Simulation summary

Q: What does full matrix elements in PBEsol, on HSE06's bands give for delafossite AgO<sub>2</sub>Sc (carriers: electrons)?
A: The mobility of electrons from a full-matrix-element calculation is 94 cm²/Vs.

Task: estimate the full matrix elements in PBEsol, on HSE06's bands result for 1T-PtS<sub>2</sub> (carriers: electrons).
Answer: mobility of electrons from a full-matrix-element calculation 360 cm²/Vs

Task: estimate the full matrix elements in PBEsol, on HSE06's bands result for orthorhombic AsCd<sub>2</sub>InS<sub>2</sub> in #44 (carriers: electrons).
Answer: mobility of electrons from a full-matrix-element calculation 1400 cm²/Vs

Task: estimate the full matrix elements in PBEsol, on HSE06's bands result for tetragonal BBe<sub>2</sub>CuSe<sub>4</sub> in #121 (carriers: electrons).
Answer: mobility of electrons from a full-matrix-element calculation 400 cm²/Vs